Computed values

w-AlN, P on the N site, charge +1, spin 1/2, about C3v symmetry, nucleus: Al with 4 N at 1.88 to 1.90 Å, 3.63 Å from the atom with the most spin, mean of 6 alike
functional: HSE06
quadrupole coupling eQVzz/h of ²⁷Al: -2.04 MHz
field-gradient asymmetry η: 0.41
net spin on the atom (in its Voronoi cell): -0.001 electrons

aqueous cleavage of the Si-Si bond of SiH2(OH)-SiH2BH3⁻ (a cluster model of boron-doped silicon) by OH⁻, 3 additional explicit H₂O, etchant at 1 mol L⁻¹, associative reaction path
functional: PBE0-D3(BJ)/SMD//B3LYP-D4
remark: this method missed its lab check; continuum solvation is poor at so high a charge
Gibbs energy of the reactant complex relative to the separated reactants (25 °C): 1.4 kJ/mol
Gibbs energy of the first transition state relative to the separated reactants (Si-O forms and H transfer, 25 °C): 51.9 kJ/mol
Gibbs energy of the first intermediate relative to the separated reactants (adduct, 25 °C): 40.1 kJ/mol
Gibbs energy of the second transition state relative to the separated reactants (Si-Si breaks, 25 °C): 94.5 kJ/mol
Gibbs energy of the second intermediate relative to the separated reactants (with the bond broken and a new group on the center, 25 °C): 66.4 kJ/mol
Gibbs energy of the third transition state relative to the separated reactants (H transfer, 25 °C): 66.0 kJ/mol

the gas-phase dissociative ionization e⁻ + GeCl(NH2) → Ge(NH2)⁺ + Cl + 2 e⁻
functional: CCSD(T)//ωB97X-D3(BJ)
remark: not checked against measurements
thermochemical threshold energy at 0 K: 10.99 eV

F atom loss from gaseous TiF₄(PH₃) to form TiF₃(PH₃)
functional: PBE0-D3(BJ)//ωB97X-D3(BJ)
remark: not checked against measurements
bond dissociation energy at 0 K: 5.34 eV

the reaction Mo(NH3)(Cp)* → Mo(NH2)(Cp)* + H* on Mo/N-terminated β-Mo2N(001)
functional: harmonic transition-state theory on RPBE//rev-vdW-DF2
log10 of the forward rate constant in s⁻¹ (200 °C): 10.4
log10 of the forward rate constant in s⁻¹ (300 °C): 10.8
log10 of the forward rate constant in s⁻¹ (400 °C): 11.0
log10 of the backward rate constant in s⁻¹ (300 °C, per site at unit coverages): -0.3

initially bare Al(110), after adsorbing 26.7 H per nm², removal of one surface atom as Al(g), 0.90 nm² cell
functional: rev-vdW-DF2//r2SCAN+rVV10
remark: not checked against measurements; a rebuilt layer, which a real surface needn't reach; an upper bound
removal energy (at the easiest site found, with any ligands taken from the surface): 3.27 eV

isolated Cu atom adsorbed on Rh(111) covered by two pseudomorphic Ir overlayers
functional: PBEsol
remark: not checked against measurements; the added element's arrangement is assumed
hopping diffusion barrier in the easiest direction: 0.153 eV

NiAl [Pm3̄m, no. 221], sheared along [001] on (110), cell otherwise free to relax
functional: r²SCAN
volume change (at 1.4% shear strain): 0.0 %
volume change (at 3.5% shear strain): 0.1 %
volume change (at 7% shear strain): 0.4 %
volume change (at 10.5% shear strain): 0.9 %
volume change (at 14% shear strain): 1.5 %
volume change (at 17.5% shear strain): 2.3 %

monoclinic HfO₂ [P2₁/c, no. 14], complex of a N interstitial defect and a N interstitial defect, charge -1, spin 1/2, about Ci symmetry, nucleus: O with 3 Hf at 2.03 to 2.22 Å and 1 N at 2.18 Å, 2.18 Å from the atom with the most spin, mean of 2 alike
functional: HSE06
isotropic ¹⁷O hyperfine coupling a: 1.89 MHz
axial ¹⁷O hyperfine coupling b (A∥ = a + 2b): 0.17 MHz
quadrupole coupling eQVzz/h of ¹⁷O: 1.92 MHz
field-gradient asymmetry η: 0.65
net spin on the atom (in its Voronoi cell): -0.002 electrons
net p spin on the atom (in its PAW sphere): -0.005 electrons

the gas-phase dissociation Ni(vtms)(CO)2 → Ni(CO)2 + SiMe3(vinyl), vtms: vinyltrimethylsilane
functional: ωB97M-V//ωB97X-D3(BJ)
remark: not checked against measurements
bond dissociation energy at 0 K: 1.48 eV

a-In–Ga–Zn–O with cation ratio In:Ga:Zn = 1:3:2, O atom (bonded to 2 Ga and 1 Zn; 2.63 Å from the defect) at an O vacancy holding one H (charge -1; as H on metal; the missing O was bonded to 1 In, 1 Ga and 2 Zn; nearest metals Ga at 1.5 Å, Zn at 1.9 Å, Zn at 2.6 Å, In at 2.7 Å and Ga at 3.6 Å)
functional: LAK on r2SCAN geometries
remark: such values missed their lab check; a learned potential made the glass; it may ionize in a larger cell; metals trap two of the electrons, and in HSE06 such forms are almost never as stable as charge +1
quadrupole coupling C_Q of ¹⁷O: 4.65 MHz

Si₄O₅N₂ glass, reaction Si-O + HF → Si-F + H-O of one molecule with one Si-O bond, for one representative 1.62 Å Si–O bond, attacked Si coordinated by 4 O, leaving O by 2 Si, Si–O–Si angle 131°
functional: PBE0-D3(BJ) on r2SCAN+rVV10 geometries
remark: not checked against measurements; a learned potential made the glass
energy of the molecule beside the bond before it reacts (relative to the free gas and the empty glass): -0.42 eV

TiO₂ (anatase, 16 f.u.) with 1 of the Ti sites occupied by Sr and 1 of the O sites vacant, lowest-energy configuration found, zero stress
functional: HSE06 on r2SCAN+rVV10 geometries
remark: the same calculation in r2SCAN+rVV10 missed its lab check; the rutile cell is partly reconstructed; the rutile cell can't hold a distortion that may lower it; these methods wrongly put other TiO2 phases below rutile
energy relative to the rutile phase: -118.0 meV per formula unit

bcc Mo(110)/CsCl-type RhAl(110) interface, bottom → top, 4:2 surface cells, ε_max = 2.9%, close-packed rows ∥
functional: r2SCAN + Landauer transport
remark: this method missed its lab check on sharp joins of pure metals; an idealized interface
specific resistance: 3.97 fΩ m²
mean electron reflection probability (incident from the lower Mo): 85.7 %
mean electron reflection probability (incident from the upper RhAl): 55.9 %
Landauer conductance per area: 0.1783 ×10¹⁵ S/m²

unsupported 5-cation-layer Hf₀.₅Zr₀.₅O₂ (010) slab cleaved from the centrosymmetric orthorhombic Pbcn phase, indices based on a 4.9 × 5.7 × 5.2 Å unit cell, layered Hf/Zr ordering, bare surfaces
functional: PBEsol on r2SCAN+rVV10 geometries
remark: not checked against measurements
surface energy (mean of both faces): 1.30 J/m²
energy relative to the bulk monoclinic (P21/c) phase: 564.2 meV per cation
energy of the crystal that it was cut from relative to the bulk monoclinic (P21/c) phase: 146.2 meV per cation
magnitude of the difference between its faces' vacuum levels: 0.21 eV

InGaZnO₄ in the amorphous phase, Zn atom (bonded to 4 O; 3.61 Å from the defect) at an O vacancy (charge +2; the missing O was bonded to 1 In and 2 Ga; nearest metals Ga at 1.9 Å, Ga at 2.2 Å, In at 2.3 Å, Zn at 2.8 Å and Zn at 2.9 Å)
functional: HSE06 on r2SCAN geometries
remark: such values missed their lab check; a learned potential made the glass
quadrupole coupling C_Q of ⁶⁷Zn: 23.9 MHz